* RhPtAuIn (F-43m): r2SCAN meta-GGA enthalpy of formation -0.26 eV atom⁻¹
* NaAgRuBr6 (P-31c): r2SCAN+rVV10 mean Bader charge on sodium atoms 0.86 e, mean Bader charge on silver atoms 0.59 e, mean Bader charge on ruthenium atoms 1.08 e, mean Bader charge on bromine atoms -0.42 e